SrNb<sub>4</sub>O<sub>6</sub>(001)/MnPt(001) stack by r2SCAN+rVV10 => interfacial work of separation 1.87 J m⁻², closest atomic contact across the interface 2.14 Å, V<sub>CPD</sub> -1.71 eV
NaCl(110)/AlGa<sub>3</sub>N<sub>4</sub>(010) [wurtzite (11-20)] stack by r2SCAN+rVV10 => interfacial work of separation 0.688 J m⁻², closest atomic contact across the interface 2.26 Å, interface dipole -1.72 eV
TiN(100)/BaZrO<sub>3</sub>(100) stack by r2SCAN+rVV10 (remark: this method failed a lab check: work of separation) => interfacial work of separation 2.56 J m⁻²
Te<sub>2</sub>O<sub>5</sub>(001)/hexagonal GaN(10-10) stack by r2SCAN+rVV10 => interfacial work of separation 1.35 J m⁻², closest atomic contact across the interface 1.87 Å, interface dipole 0.969 eV
PtS(101)/ZnO<sub>2</sub>H<sub>2</sub>(001) stack by r2SCAN+rVV10 => interfacial work of separation 1.31 J m⁻², closest atomic contact across the interface 2.05 Å, interface dipole -0.331 eV
P63/mmc TaS2(0001) on Pm-3m ZrRu(110) by r2SCAN+rVV10 => interfacial work of separation 2.60 J m⁻², closest atomic contact across the interface 2.31 Å, V<sub>CPD</sub> 1.75 eV
VTc(100)/BaSnO<sub>3</sub>(100) stack by r2SCAN+rVV10 (remark: this method failed a lab check: work of separation) => interfacial work of separation 3.82 J m⁻²
Fm-3m NaBr(100) on Fm-3m SrO(100) by r2SCAN+rVV10 => interfacial work of separation 0.306 J m⁻², closest atomic contact across the interface 2.37 Å, interface dipole 0.676 eV
Fm-3m SrF2(111) on Fm-3m NaBr(100) by r2SCAN+rVV10 => interfacial work of separation 0.250 J m⁻², closest atomic contact across the interface 2.46 Å, interface dipole -0.263 eV
ZrN(100)/MoSi<sub>2</sub>(001) stack by r2SCAN+rVV10 => interfacial work of separation 2.97 J m⁻², closest atomic contact across the interface 1.85 Å, V<sub>CPD</sub> -2.43 eV
MgO(100)/SrTiN<sub>2</sub>(001) stack by r2SCAN+rVV10 => interfacial work of separation 0.605 J m⁻², closest atomic contact across the interface 2.47 Å, interface dipole 0.806 eV
Al<sub>4</sub>C<sub>3</sub>(0001)/Mg<sub>2</sub>Sn(111) stack by r2SCAN+rVV10 => interfacial work of separation 0.703 J m⁻², closest atomic contact across the interface 2.37 Å, interface dipole -0.484 eV
Pnma SrRuO3(010) on F-43m ZnS(100) by r2SCAN+rVV10 (remark: this method failed a lab check: work of separation) => interfacial work of separation 1.56 J m⁻²
Cu(111)/GaSb(111)B stack, fit 3 by r2SCAN+rVV10 (remark: this method failed a lab check: work of separation) => interfacial work of separation 1.77 J m⁻²
Fm-3m SrCl2(111) on R-3m Sb2Te2Se(0001) by r2SCAN+rVV10 => interfacial work of separation 0.171 J m⁻², closest atomic contact across the interface 3.65 Å, interface dipole 0.104 eV
Cmc21 Si2N2O(110) on Pmc21 AlInN2(010) [wurtzite (10-10)] by r2SCAN+rVV10 => interfacial work of separation 1.98 J m⁻², closest atomic contact across the interface 1.75 Å, interface dipole 0.695 eV
Fm-3m MgO(100) on Pm-3m KMnF3(100) by r2SCAN+rVV10 => interfacial work of separation 1.45 J m⁻², closest atomic contact across the interface 2.09 Å, interface dipole 0.0508 eV
Fm-3m LiCl(100) on F-43m GaP(110), fit 2 by r2SCAN+rVV10 => interfacial work of separation 0.203 J m⁻², closest atomic contact across the interface 2.42 Å, interface dipole -0.826 eV
LiH(100)/CaHI(001) stack by r2SCAN+rVV10 => interfacial work of separation 0.196 J m⁻², closest atomic contact across the interface 3.18 Å, interface dipole -0.0400 eV
KCl(100)/Na<sub>2</sub>S(110) stack by r2SCAN+rVV10 => interfacial work of separation 0.464 J m⁻², closest atomic contact across the interface 2.88 Å, interface dipole -0.779 eV
CaCrO<sub>4</sub>(110)/InVO<sub>4</sub>(011) stack by r2SCAN+rVV10 => interfacial work of separation 0.615 J m⁻², closest atomic contact across the interface 2.15 Å, interface dipole -0.361 eV
KCl(100)/LaP(100) stack by r2SCAN+rVV10 => interfacial work of separation 0.709 J m⁻², closest atomic contact across the interface 3.12 Å, interface dipole -1.35 eV
Cr(110) coating on HfO<sub>2</sub>(100) (polar orthorhombic hafnia structure) by r2SCAN+rVV10 (remark: this method failed a lab check: a work of adhesion's change between two substrates) => interfacial work of separation 2.25 J m⁻², work of adhesion (capped at twice the metal surface energy) 2.25 J m⁻², angle of contact 106 degrees
V<sub>2</sub>MoO<sub>8</sub>(010)/AlP(110) stack by r2SCAN+rVV10 => interfacial work of separation 1.79 J m⁻², closest atomic contact across the interface 1.65 Å, interface dipole 1.00 eV